ordered In0.75Al0.25As [I-42m], neutral antisite arsenic on the aluminum sublattice (As_Al), 40-atom host supercell by r²SCAN => mean radial shift ⟨Δr⟩ of the defect's first neighbours (negative if inward) 0.130 Å, largest atomic shift in the host crystal 0.130 Å